First-principles data

Compound & Symmetry & Case & Theory & Average Mössbauer isomer shift (IS) referenced to CaSnO3 or SnO2 [mm/s] \\
\hline
La3Zn4Sn4 & C2/m & 119Sn Mössbauer spectrum & r2SCAN & 1.80 \\